Q: What does r²SCAN-D4//ωB97X-D3(BJ) give for gaseous PdO(OH)⁺ (triplet, cation of: hydroxooxopalladium)?
A: The electronic energy difference E(quintet) − E(triplet) is 0.36 eV.

Task: estimate the B3LYP-D4/C-PCM with no outer waters result for NiF₃(H₂O)₃⁻ (aq) (triplet state, octahedral geometry).
Answer: largest harmonic vibrational wave number ν̃ 3809 cm^-1

Task: estimate the scalar-relativistic r²SCAN result for an isolated I⁰–Tl⁰ atom pair (classical trajectories on the repulsive branch of the lowest potential curve found, at the stated c.m. energy) (remark: not checked against measurements).
Answer: σMT(E = 100 eV) 6.10 Å², σMT(E = 300 eV) 4.01 Å², σMT(E = 1000 eV) 2.34 Å² and σMT(E = 3000 eV) 1.30 Å²

Q: What does RPBE//rev-vdW-DF2 give for the reaction Ir(hfac)(CO)2* → Ir(hfac)(CO)* + CO* on Ir(211) (hfac: hexafluoroacetylacetonate)?
A: The activation energy (Ea) relative to the adsorbed reactant state is 0.00 eV and the ETS relative to the gas-phase reactant is -1.64 eV.

Task: estimate the HSE06 ΔSCF on r²SCAN+rVV10 geometries result for an O atom (in HMoO3; bonded to Mo; accepting an H bond from O) of the adsorbed product of the step O-MoO2Cl* + H2O → O-MoO2(OH)* + HCl (earlier: MoO2Cl2 binds at O-H and loses Cl as HCl) on amorphous InGaZnO₄ with a surface OH density of 6.9 nm⁻² (adsorbed at an areal density of 0.86/nm²) (remark: its lab check passed, but had no case like this; one small patch, and a learned potential made the glass; the surface is metastable, as it has a lower form; the product may have lower forms).
Answer: O 1s core-electron binding energy (CEBE) from the adsorbate-free substrate's vacuum level on a scale anchored to one measured line 536.18 eV and O 1s relative binding energy (substrate line set to zero) 1.64 eV

Q: What does LC-ωPBE-D3(BJ)/SMD//B3LYP-D4 give for the aqueous oxidation of the Ge-Ge bond of GeH2(GeH3)-GeH3 (a cluster model of germanium) by peracetic acid with HF (3 further explicit waters, etchant at 1 mol/L, its parts already together, one-step oxidation) (remark: this method missed its lab check; B3LYP-D4 and ωB97M-V disagree, so the saddle may be misplaced; ωB97M-V's barriers for Ge and SiGe are far above those from measured etch rates)?
A: The Δ‡G at 25 °C (greatest increase from the reactants or any preceding local minimum) is 178.9 kJ/mol and the base-10 logarithm of the per-bond Eyring rate in s⁻¹ at 25 °C and a pre-associated etchant concentration of 1 mol L⁻¹ is -18.5.

Q: What does optB88-vdW//rev-vdW-DF2 give for the reaction Al(C2H5)(Cp)* → Al(C2H5)* + (Cp)* on Al-terminated RuAl(100) (remark: the same calculation in rev-vdW-DF2 missed its lab check; the barrier may be too low, as DFT didn't follow the whole path)?
A: The activation energy (Ea) relative to the adsorbed reactant state is 0.85 eV.

Q: What does rev-vdW-DF2//r²SCAN+rVV10 give for AlMe2Cl adsorbed on AlN(10-10), with one NH2 on each top Al and one H on each top N (coverage 1.08 per nm², intact) (remark: not checked against measurements; counts from the monomer, though the vapour can be largely dimers)?
A: The ΔE_ads (negative means binding) is -1.58 eV.

Task: estimate the r²SCAN + spin-orbit coupling result for NbPd₂ (Immm) (r2SCAN-relaxed structure, a < b < c).
Answer: (ρ₀λ)_a, constant mean free path 6.10 ×10⁻¹⁶ Ω m², ρ₀λ product along b (constant mean free path approximation) 8.02 ×10⁻¹⁶ Ω m², (ρ₀λ)_c, constant mean free path 15.7 ×10⁻¹⁶ Ω m² and ρλ (constant λ, from direction-averaged σ) 8.51 ×10⁻¹⁶ Ω m²

Task: estimate the DD-PBE0 on HSE06 geometries result for an As substitutional on Al (AsAl) in corundum (aluminum(III) oxide) (charge -1, spin 1/2, about C3 symmetry, nucleus: As with 3 O at 1.98 Å, part of the defect and with the most spin).
Answer: eQV_zz/h at the ⁷⁵As nucleus -392 MHz and ∫(ρ↑ − ρ↓) dV over the atom's Voronoi cell 0.655 electrons

Task: estimate the B3LYP-D4/C-PCM with no outer waters result for [Ru(C₄H₁₃N₃)(H₂O)₃]3+ in water (octahedral, doublet, ligand bound by 3 amine N; ligand, in any protonation state: diethylenetriamine).
Answer: bond length r(O-H) at the H bearing the most positive charge 0.973 Å, zero-point energy 711.6 kJ/mol and CN of Ru 6

Q: What does transition-state theory on rev-vdW-DF2//r²SCAN+rVV10 give for the etch step *MoOCl + *Cl → MoOCl2(g) (the Mo is an adatom, and takes Cl from the terrace) on Mo(110) bearing 5.4 terrace Cl per nm² (1.12 nm^2 surface supercell) (remark: not checked against measurements; the products lie above the transition state)?
A: The log10 of the rate constant for crossing the barrier (in s⁻¹) at 25 °C is 8.8, the log10 of the rate constant for crossing the barrier (in s⁻¹) at 250 °C is 10.6 and the log10 of the rate constant for crossing the barrier (in s⁻¹) at 600 °C is 11.6.

Task: estimate the DFT-HSE06 result for a Ce substitutional on Zr (CeZr) in ferroelectric orthorhombic zirconium(IV) oxide (remark: less sure for a partly filled d or f shell; the carriers may be the host's own; a charge may not be stable; the host's gap may be too narrow; not checked against measurements).
Answer: (+2/0) thermodynamic transition level above the valence band edge 0.75 eV and (+2/0) thermodynamic transition level below the conduction band edge 4.78 eV

Task: estimate the CCSD(T)//ωB97X-D3(BJ) result for the gas-phase bond fission of AuCl(CO) yielding Au(CO) + Cl (remark: not checked against measurements).
Answer: D_0 4.60 eV

Task: estimate the harmonic transition-state theory on RPBE//rev-vdW-DF2 result for the conversion of cyclo[CH(SiI₃)CHCHCHCH]* to cyclo[CH(SiI₂)CHCHCHCH]* + I* over IrSi(011) (Si-terminated, axes chosen so that b < a < c).
Answer: log10 of the rate constant of the forward reaction in s⁻¹ at 200 °C 2.5, log10 of the rate constant of the forward reaction in s⁻¹ at 300 °C 4.4, log10 of the rate constant of the forward reaction in s⁻¹ at 400 °C 5.7, log₁₀(k_−1/s⁻¹), reverse step, per site with θ = 1 for each reacting adsorbate, T = 300 °C -6.9 and log10 of the reaction probability per gas-surface collision at 300 °C -12.1

Q: What does harmonic transition-state theory on optB88-vdW//rev-vdW-DF2 give for CH₃NCH* → CH₃NC* + H* on Al/Rh-terminated RhAl(110) (remark: the same calculation in rev-vdW-DF2 missed its lab check on barriers; a much lower path may exist)?
A: The log10 of the rate constant of the forward reaction in s⁻¹ at 200 °C is 3.4, the log10 of the rate constant of the forward reaction in s⁻¹ at 300 °C is 5.3, the log10 of the rate constant of the forward reaction in s⁻¹ at 400 °C is 6.7 and the log₁₀(k_−1/s⁻¹), reverse step, per site with θ = 1 for each reacting adsorbate, T = 300 °C is 2.3.

Q: What does PBEsol on r²SCAN+rVV10 geometries give for a free-standing (-111) film of 6 cation layers cut from monoclinic (P21/c) ZrO2 (bare, doped with 1 Ti for Zr per 44 Å² cell, dopants in the second cation layer) (remark: not checked against measurements)?
A: The dissolution energy of rutile TiO₂ with displaced host cations forming monoclinic ZrO₂ is 0.358 eV per Ti and the ΔE_vac(doped) − ΔE_vac(undoped) with ΔE_vac taken as dopant-side face minus far face is 0.03 eV.

Q: What does optB88-vdW//rev-vdW-DF2 give for the reaction AlH2(EtCp)* → AlH2* + (EtCp)* on Al/Ir-terminated IrAl(110) (remark: this method puts whole depositions too far uphill; a bond is so stretched that an adsorbate may be little more than its pieces; a pose with a barely broken bond is lower)?
A: The reaction energy with each species adsorbed separately is -0.52 eV.

Task: estimate the RPBE//rev-vdW-DF2 result for CH₃CH₂CH₂CH adsorbed on the ScSi (010) face terminated by scandium and silicon (c axis shortest, b axis longest) (remark: the same calculation in rev-vdW-DF2 missed its lab check; the program warned about an electronic state).
Answer: E_form using CH₄ gas and H₂ gas as references 4.23 eV

Task: estimate the transition-state theory on HSE06//r²SCAN+rVV10 with r²SCAN+rVV10's prefactor result for a single Cu adatom on bare GaAs(110) (remark: the same calculation in r2SCAN+rVV10 missed its lab check on barriers; the adatom is metastable, as it's lower once it enters or rearranges the surface).
Answer: k_hop,2 per path, second-easiest direction (T = 25 °C) 0.64 s⁻¹, k_hop,2 per path, second-easiest direction (T = 100 °C) 200 s⁻¹, k_hop,2 per path, second-easiest direction (T = 250 °C) 130000 s⁻¹ and k_hop,2 per path, second-easiest direction (T = 400 °C) 5e+06 s⁻¹

Q: What does ωB97M-V//ωB97X-D3(BJ) give for the gas-phase dissociation NbCl5(CO) → NbCl5 + CO (remark: not checked against measurements)?
A: The D_0 is 0.30 eV.

Q: What does DFT-r2SCAN give for an O atom (bonded to 1 In, 2 Ga and 1 Zn at 1.88 to 2.28 Å) in amorphous In-Ga-Zn-O (In:Ga:Zn = 1:3:2) (quenched structure 3, no defects) (remark: such values missed their lab check; a learned potential made the glass)?
A: The ¹⁷O QCC (C_Q) is 1.95 MHz and the asymmetry parameter η of the electric field gradient tensor is 0.55.

Task: estimate the scalar-relativistic MP2 result for an isolated B⁰–Au⁰ atom pair (lowest electronic state found, head-on collision, vs. center-of-mass energy) (remark: not checked against measurements).
Answer: distance of closest approach r0 at E = 1000 eV 0.4269 Å and distance of closest approach r0 at E = 3000 eV 0.2795 Å

Q: What does DFT-r2SCAN give for Cu on Hf's site in HfO2 (Pca21)?
A: The Cu–O nearest-neighbour bond length for charge -1 is 1.97 Å, the Cu off-site displacement, q = -1 is 0.30 Å, the Cu–O nearest-neighbour bond length for charge -3 is 1.90 Å and the Cu off-site displacement, q = -3 is 0.97 Å.

Q: What does r²SCAN-D4/SMD//B3LYP-D4 with no outer waters and a literature proton hydration energy give for the half-reaction [RuF₃(H₂O)₃]⁺(aq) + e⁻ → [RuF₃(H₂O)₃](aq) (remark: the same calculation in ωB97M-V/SMD missed its lab check; the method's mean absolute error on like measurements is 0.26 V)?
A: The standard reduction potential E° versus the standard hydrogen electrode is 0.54 V.

Q: What does HSE06-D3(BJ)//r²SCAN+rVV10 give for the reaction N-H* + AlH3(NMe3) → N-AlH2(NMe3)* + H2 (AlH3(NMe3) = trihydrido(trimethylamine)aluminium) on amorphous Si₃N₄ with surface densities of 4.3 NH₂ and 4.3 NH per nm² (simulation cell cross-section 1.16 nm²) (remark: r2SCAN+rVV10 missed its lab check on barriers; its edge-sharing tetrahedra may be unusually reactive; one patch of a glass that a learned potential made; the slab has a lower form)?
A: The ΔE‡ (from the adsorbed state) is 1.16 eV and the transition-state level, with the zero of energy at the separated reactants is -0.05 eV.

Task: estimate the RPBE//r²SCAN+rVV10 result for the reaction W(CO)6 → W(CO)5* + CO* (dissociative adsorption) on uncovered Cu(111) surface (periodic surface cell, 0.88 nm²) (remark: not checked against measurements).
Answer: adsorption energy before reaction (negative if bound) 1.94 eV and ΔE_rxn from the separated reactants to the product 0.74 eV

Q: What does harmonic transition-state theory on rev-vdW-DF2 give for the reaction Co(cyclo[CCHCHCHCH])* → Co* + cyclo[CCHCHCHCH]* on Al/Co-terminated CoAl(110) (remark: this method missed its lab check on barriers; the saddle has no imaginary mode on a rigid slab)?
A: The log10 of the rate constant of the forward reaction in s⁻¹ at 200 °C is 5.4, the log10 of the rate constant of the forward reaction in s⁻¹ at 300 °C is 6.8 and the log10 of the rate constant of the forward reaction in s⁻¹ at 400 °C is 7.7.

Q: What does r²SCAN+rVV10 on rescaled r²SCAN geometries give for oxygen trapped by the titanium vacancy in pentatitanium trisilicide (Ti₅Si₃) (P6₃/mcm) (the lowest of the inequivalent Ti sites, O next to 5 Ti, including the vacancy's formation, O taken from O2 gas, removed Ti referred to the pure element) (remark: not checked against measurements; a site further from the vacancy may bind it more)?
A: The E_sol (no ZPE) is -2.27 eV and the ZPE-corrected solution energy (ZPE from r2SCAN) is -2.24 eV.

Q: What does ωB97M-V/C-PCM//B3LYP-D4 with no outer waters give for the formation of [CaCl(H₂O)₆]⁺ from [Ca(H₂O)₉]²⁺ and Cl⁻ in aqueous solution with release of 3 H₂O (remark: the same calculation in ωB97M-V/SMD missed its lab check)?
A: The base-10 logarithm of the binding constant K at 25 °C is 3.1.

Q: What does scalar-relativistic r²SCAN give for an isolated V⁰–Ag⁰ atom pair (lowest electronic state located, positive if the negative end points away from Ag)?
A: The permanent dipole moment (PDM) at R = 2 Å is -1.51 D, the permanent dipole moment (PDM) at R = 2.2 Å is -1.57 D and the permanent dipole moment (PDM) at R = 2.4 Å is -1.68 D.

Q: What does rev-vdW-DF2//r²SCAN+rVV10 give for the reaction O-H* + TiCl4 → O-TiCl3* + HCl (first ligand exchange) on amorphous Ta₂O₅ with a surface OH concentration of 4.7 per nm² (periodic surface cell, 1.27 nm²) (remark: not checked against measurements; one patch of a glass that a learned potential made)?
A: The adsorption energy before reaction (negative if bound) is -0.99 eV, the reaction energy after desorption of the gaseous product, relative to the separated reactants is -0.56 eV, the E_rxn at the most stable site found (separated products vs. separated reactants) is -0.76 eV, the reaction energy ΔE, separated reactants → adsorbed products (before desorption) is -1.00 eV and the desorption energy of the volatile product is 0.43 eV.